According to B2GP-PLYP-D3(BJ)//ωB97X-D3(BJ), the dissociative attachment of a free electron to MoOI2 (gas phase, products MoI2⁻ and O) (remark: not checked against measurements) has a thermochemical threshold energy at 0 K of 4.06 eV. At the PBE0-D3(BJ)//ωB97X-D3(BJ) level, the dissociative attachment of a free electron to CoHF (gas phase, products CoF⁻ and H) (remark: not checked against measurements) shows a thermochemical threshold energy at 0 K of 1.41 eV. According to ωB97M-V//ωB97X-D3(BJ), the gas-phase dissociative ionization e⁻ + WEtCl5 → WEtCl4 + Cl⁺ + 2 e⁻ (remark: not checked against measurements) has a thermochemical threshold energy at 0 K of 14.74 eV. According to ωB97M-V//ωB97X-D3(BJ), dissociative electron ionisation of an isolated Sn(NH2)2 molecule into Sn(NH2)⁺, neutral NH2 and 2 outgoing electrons (remark: not checked against measurements) has a thermochemical threshold energy at 0 K of 9.80 eV. According to r2SCAN-D4//ωB97X-D3(BJ), fragmentation of a free MoO molecule into the Mo⁻ anion and atomic oxygen upon electron capture (remark: not checked against measurements) has a thermochemical threshold energy at 0 K of 5.01 eV. At the r2SCAN-D4//ωB97X-D3(BJ) level, the gas-phase dissociative ionization e⁻ + n-C3F7OCH3 → CH3OCF2CFCF3 + F⁺ + 2 e⁻ (parent molecule: heptafluoropropyl methyl ether) shows a thermochemical threshold energy at 0 K of 22.36 eV. According to CCSD(T)//ωB97X-D3(BJ), the gas-phase dissociative ionization e⁻ + SnH3Ph → SnH3⁺ + Ph + 2 e⁻ (remark: not checked against measurements) has a thermochemical threshold energy at 0 K of 10.99 eV. According to r2SCAN-D4//ωB97X-D3(BJ), the gas-phase dissociative electron attachment e⁻ + Cu(NH2)(acac) → Cu(acac)⁻ + NH2 (acac: acetylacetonato) (remark: not checked against measurements; the double hybrid and the other functionals disagree) has a thermochemical threshold energy at 0 K of 2.22 eV. At the B2GP-PLYP-D3(BJ)//ωB97X-D3(BJ) level, the gas-phase electron-impact dissociative ionization AlH2(OSiH3) + e⁻ → SiH3O⁺ (rearranged) + AlH2 + 2e⁻ (remark: not checked against measurements) shows a thermochemical threshold energy at 0 K of 11.99 eV. According to r2SCAN-D4//ωB97X-D3(BJ), the production of OAc⁻ plus Fe(OAc) by dissociative attachment of a free electron to vapor-phase Fe(OAc)2 (remark: not checked against measurements; a ground state's spin is unsure) has a thermochemical threshold energy at 0 K of 1.64 eV. At the ωB97M-V//ωB97X-D3(BJ) level, the gas-phase dissociative electron attachment e⁻ + ZnEtF → ZnEt⁻ + F (remark: not checked against measurements) shows a thermochemical threshold energy at 0 K of 4.70 eV. According to r2SCAN-D4//ωB97X-D3(BJ), gas-phase negative ion formation via e⁻ + SiFBrI → SiFI + Br⁻ (remark: not checked against measurements) has a thermochemical threshold energy at 0 K of -0.85 eV. At the PBE0-D3(BJ)//ωB97X-D3(BJ) level, the gas-phase dissociative electron attachment e⁻ + SiH3CH2SiH2Me → SiH3CH2SiH2 + CH3⁻ (parent molecule: 1,3-disilabutane) (remark: not checked against measurements) shows a thermochemical threshold energy at 0 K of 3.73 eV. According to CCSD(T)//ωB97X-D3(BJ), the gas-phase dissociative electron attachment e⁻ + CF3COF → CF3 + FCO⁻ (much stretched) (parent molecule: trifluoroacetyl fluoride) (remark: not checked against measurements) has a thermochemical threshold energy at 0 K of 1.49 eV. At the ωB97M-V//ωB97X-D3(BJ) level, the dissociative attachment of a free electron to RhCl(CO) (gas phase, products Rh(CO)⁻ and Cl) (remark: not checked against measurements; unsure, as CCSD(T) disagrees; a ground state's spin is unsure) shows a thermochemical threshold energy at 0 K of 2.43 eV. At the ωB97M-V//ωB97X-D3(BJ) level, the gas-phase dissociative ionization e⁻ + Ta(O)Me3 → TaMe3 + O⁺ + 2 e⁻ (remark: not checked against measurements; a ground state's spin is unsure; spin-contaminated) shows a thermochemical threshold energy at 0 K of 22.33 eV. According to B2GP-PLYP-D3(BJ)//ωB97X-D3(BJ), the gas-phase dissociative ionization e⁻ + InF3(NCMe) → InF2(NCMe)⁺ + F + 2 e⁻ (NCMe: acetonitrile) (remark: not checked against measurements) has a thermochemical threshold energy at 0 K of 11.91 eV. At the PBE0-D3(BJ)//ωB97X-D3(BJ) level, the gas-phase dissociative electron attachment e⁻ + InMe(NMe2)2 → In(NMe2)2⁻ + CH3 (remark: not checked against measurements) shows a thermochemical threshold energy at 0 K of 0.61 eV. According to PBE0-D3(BJ)//ωB97X-D3(BJ), the gas-phase dissociative electron attachment e⁻ + CH2OMe → OCH3 + CH2⁻ (parent molecule: methoxymethyl radical) (remark: not checked against measurements) has a thermochemical threshold energy at 0 K of 3.52 eV. At the ωB97M-V//ωB97X-D3(BJ) level, the gas-phase ion-pair formation e⁻ + AlMe(PH3) → Al(PH3)⁺ + CH3⁻ + e⁻ (remark: not checked against measurements) shows a thermochemical threshold energy at 0 K of 8.09 eV. At the r2SCAN-D4//ωB97X-D3(BJ) level, the gas-phase dissociative ionization e⁻ + BH(OtBu) → B(OtBu)⁺ (as loosely held pieces) + H + 2 e⁻ (remark: not checked against measurements) shows a thermochemical threshold energy at 0 K of 10.37 eV. According to ωB97M-V//ωB97X-D3(BJ), the gas-phase dissociative ionization e⁻ + TiF(NMe2) → TiF⁺ + NMe2 + 2 e⁻ (remark: not checked against measurements; unsure, as CCSD(T) disagrees) has a thermochemical threshold energy at 0 K of 10.27 eV. According to B2GP-PLYP-D3(BJ)//ωB97X-D3(BJ), the reaction AlH3(NH3)(g) + e⁻ → AlH3⁻(g) + NH3(g) (remark: not checked against measurements) has a thermochemical threshold energy at 0 K of 0.84 eV. At the CCSD(T)//ωB97X-D3(BJ) level, the gas-phase dissociative electron attachment e⁻ + C2F3Cl → CFClCF + F⁻ (parent molecule: chlorotrifluoroethylene) (remark: not checked against measurements) shows a thermochemical threshold energy at 0 K of 2.06 eV. According to r2SCAN-D4//ωB97X-D3(BJ), the gas-phase ion-pair formation e⁻ + GeMe3(tBu) → GeMe3⁻ + tBu⁺ + e⁻ (remark: not checked against measurements) has a thermochemical threshold energy at 0 K of 8.38 eV. According to ωB97M-V//ωB97X-D3(BJ), the gas-phase ion-pair formation e⁻ + ScCl3(NCMe) → ScCl2(NCMe)⁺ + Cl⁻ + e⁻ (NCMe: acetonitrile) (remark: not checked against measurements) has a thermochemical threshold energy at 0 K of 7.45 eV. According to r2SCAN-D4//ωB97X-D3(BJ), the gas-phase dissociative electron attachment e⁻ + PH2(NEt2) → PH(NEt2) + H⁻ (remark: not checked against measurements) has a thermochemical threshold energy at 0 K of 2.27 eV. At the ωB97M-V//ωB97X-D3(BJ) level, the reaction MoCl2(CO)(g) + e⁻ → MoCl2⁻(g) + CO(g) (remark: not checked against measurements; a ground state's spin is unsure) shows a thermochemical threshold energy at 0 K of -1.38 eV. According to r2SCAN-D4//ωB97X-D3(BJ), the gas-phase ion-pair formation e⁻ + MoO2Cl(OtBu) → MoOCl(OtBu)⁺ + O⁻ + e⁻ (remark: not checked against measurements) has a thermochemical threshold energy at 0 K of 12.79 eV. According to ωB97M-V//ωB97X-D3(BJ), the gas-phase dissociative electron attachment e⁻ + NiCp2 → NiCp⁻ + Cp (remark: not checked against measurements; a ground state's spin is unsure) has a thermochemical threshold energy at 0 K of 2.77 eV. According to B2GP-PLYP-D3(BJ)//ωB97X-D3(BJ), the gas-phase dissociative electron attachment e⁻ + GeMe2Cl → GeMe2⁻ + Cl (remark: not checked against measurements) has a thermochemical threshold energy at 0 K of 2.65 eV. At the CCSD(T)//ωB97X-D3(BJ) level, the gas-phase dissociative ionization e⁻ + iPr-fmd → (CH3)2CHNCHN⁺ (rearranged) + iPr + 2 e⁻ (parent molecule: the neutral radical of the N,N'-diisopropylformamidinato ligand) (remark: not checked against measurements) shows a thermochemical threshold energy at 0 K of 9.61 eV.